DFT results

Nb substituting for W (site 2 of 3) in V6W5Mo [C2/m] (1 in 10) was studied in DFT-r2SCAN, where its length of lattice vector a equals 7.506 angstrom, its unit-cell parameter b equals 13.03 angstrom, its lattice parameter c equals 4.339 angstrom, its doped-site bond distance d_avg, averaged over the 8 nearest neighbours equals 2.688 angstrom and its relative change in volume per atom equals 0.700 %.

Within DFT-r2SCAN, La_Ba in BaMnAl3 [Pm-3m, #221] (1 in 8) is found to have a length of lattice vector a of 4.737 angstrom, a doped-site bond distance d_avg, averaged over the 12 nearest neighbours of 3.313 angstrom and a relative change in volume per atom of -1.270 %.